substitutional Si (for Co) at the B20-CoSi/bcc-Ta (001)/(110) coincidence interface, one antisite defect in every 1.15 nm², 6:15 surface cells coincident, 1° twist, Ta lattice strained by 2.7% and -3.2% / DFT-r2SCAN (remark: not checked against measurements; an idealized interface, with no sites tried inside the Ta; r2SCAN probably overstates its magnetism; the host has moments that may be an artifact; the interface was relaxed in a higher electronic state) / segregation energy from a substitutional site in bulk CoSi (negative if bound) (most stable site): -2.01 eV